KY₂CuS₄ (space group Cmcm, no. 63) | r²SCAN | nearest-neighbour Cu–S distance 2.32 Å | nearest-neighbour Y–S distance 2.71 Å | nearest-neighbour K–S distance 3.11 Å
Ba7Bi4O (space group C2/m), holes | HSE06 with spin–orbit coupling | S (600 K, doping 1e+18 cm⁻³) 684 μV/K | S (600 K, doping 1e+19 cm⁻³) 486 μV/K | S (600 K, doping 1e+20 cm⁻³) 287 μV/K | S (600 K, doping 1e+21 cm⁻³) 86 μV/K
Hf₂ZrN₄ (space group Cmcm, no. 63) | HSE06 with spin–orbit coupling | σa/τ (undoped, 600 K) 0.0065 ×10¹⁸ per Ω m s | σa/τ (undoped, 900 K) 0.12 ×10¹⁸ per Ω m s | intrinsic b-axis conductivity normalised by the relaxation time τ at 600 K 0.0034 ×10¹⁸ per Ω m s | intrinsic b-axis conductivity normalised by the relaxation time τ at 900 K 0.063 ×10¹⁸ per Ω m s | intrinsic σ/τ along c at 600 K 0.0078 ×10¹⁸ per Ω m s | intrinsic σ/τ along c at 900 K 0.14 ×10¹⁸ per Ω m s
In₆WO₁₂ (space group R3̄, no. 148), T = 300 K | r²SCAN | frequency below which phonons contribute 50% of κL 49 cm-1 | frequency below which phonons contribute 90% of κL 169 cm-1
Ag3FeF7 (space group Cmmm) | r2SCAN+U (remark: has imaginary modes; without LO-TO splitting) | maximum zone-center phonon frequency (no LO-TO splitting) 510 cm-1
ZnSnSbAs (space group R3m), holes | r2SCAN with spin–orbit coupling (remark: The undoped crystal's own electrons and holes change the coefficient by 10 μV/K or more up to 10¹⁹ per cm³ at 300 K, up to 10²⁰ at 600 K and up to 10²⁰ at 900 K, and the second set's often at heavier doping and lower temperature too. Those values, of which some even have their sign reversed, hang on the overlap, and on giving electrons and holes the same relaxation time. r2SCAN can close a real gap. HSE06 gives these bands a gap of 0.24 eV) | maximum S²σ/τ at 600 K for abs(S) ≥ 100 μV/K 16 ×10¹⁰ W/(m K² s)
Cu₂GaAlSe₄ (space group I4̄, no. 82), holes | HSE06 with spin–orbit coupling | maximum S²σ/τ at 300 K for abs(S) ≥ 100 μV/K 8.8 ×10¹⁰ W/(m K² s)
Sr₂GeO₄ (space group Fddd, no. 70), holes | r2SCAN with spin–orbit coupling | S (600 K, doping 1e+18 cm⁻³) 784 μV/K | S (600 K, doping 1e+19 cm⁻³) 585 μV/K | S (600 K, doping 1e+20 cm⁻³) 387 μV/K | S (600 K, doping 1e+21 cm⁻³) 188 μV/K
ordered Mg₀.₅Cd₀.₅S (space group Pna2₁, no. 33) | r²SCAN | elastic constant C44 16.8 GPa | elastic constant C55 16.7 GPa | elastic constant C66 18.1 GPa
ordered W₀.₈₇₅Mo₀.₁₂₅Se₂ (space group P6̄m2, no. 187) | r²SCAN | ordinary refractive index 3.822 | n (E ∥ c) 2.524
Na2ZnSiO4 (space group Pc) | r²SCAN | vibrational contribution to the free energy at 50 K 72 meV per atom | vibrational contribution to the free energy at 100 K 70 meV per atom | vibrational contribution to the free energy at 200 K 61 meV per atom | vibrational contribution to the free energy at 298 K 44 meV per atom | vibrational contribution to the free energy at 600 K -43 meV per atom | vibrational contribution to the free energy at 1000 K -212 meV per atom
InGa7Sb8 (space group F-43m) | r2SCAN+rVV10 | phonon band center 143 cm-1 | Debye temperature from the first moment of the phonon density of states 274 K | largest frequency gap in the phonon band structure 8 cm-1 | zero-point energy 26.6 meV per atom | isochoric specific heat capacity (298 K) 0.241 J/(g K)